Calculated properties

At the HSE12s level, Fe₆PdNi₅ [Cmmm] (remark: doubtful: the cells may be in different spin or electronic states, so their differences needn't come from the stated change) shows a net magnetic moment μ of 1.93 μ_B/atom.

According to HSE06, Ca₂CoMoO₆ [I4/m] has a net magnetic moment μ of 0.30 μ_B/atom.

According to LDA, Co3AuN [Pm-3m] has a net magnetic moment μ of 0.80 μ_B/atom.

According to r²SCAN, Fe₇Co [I4/mmm] has a net magnetic moment μ of 2.53 μ_B/atom.

According to HSE12s, the (110) surface of Mg4MnPd5 [P4/mmm] (8.5 Å film) (remark: not the ground state) has a net magnetic moment μ of 0.49 μ_B/atom.

According to PBEsol, the (100) surface plane of diiron boride [I4/mcm] (10.0 Å film) has a net magnetic moment μ of 1.21 μ_B/atom.

According to PBEsol, Eu2Cu3AuGe4 [C222] has a net magnetic moment μ of 1.35 μ_B/atom.

At the HSE06 level, CrGa₂Sb₂ [Ibam] shows a net magnetic moment μ of 0.41 μ_B/atom.